Formula & Space group & Method & Mean distance from the Pd site to its 4 nearest neighbours [Å] \\
\hline
InPdSr & C2/m, #12 & DFT-r2SCAN & 2.775 \\